Computed values

rev-vdW-DF2 run on the reaction SiH2F2* → SiHF2* + H* on Ni/Si-terminated NiSi(010) (axes b < a < c) finished: Si-H bond length in the transition state (breaking bond) = 2.26 Å, abs(ν_imag) at the TS, rigid slab = 448 cm^-1, net Bader charge of the adsorbate at the transition state = -0.09 e, ZPE correction to the forward barrier = -0.06 eV
rev-vdW-DF2 run on SiH3* dissociation into SiH2* and H* on the Si-terminated C49-TiSi2(021) surface (a < c < b) finished: Si-H bond length in the transition state (breaking bond) = 2.31 Å, abs(ν_imag) at the TS, rigid slab = 284 cm^-1, net Bader charge of the adsorbate at the transition state = -0.61 e, ZPE correction to the forward barrier = -0.08 eV